- ordered Mg0.125Cd0.875O (P3m1), praseodymium dopant on a cadmium site (Pr_Cd), 3d site at (0.5, 0.5, 0.99): r²SCAN with HSE06 band edges (remark: Its formation energy is below zero at every Fermi level, so either the crystal takes up this defect in bulk, or a competing phase that would limit it isn't listed; 4f levels left out) (0/+) charge transition level above the VBM 1.44 eV, (0/+) charge transition level below the CBM 0.02 eV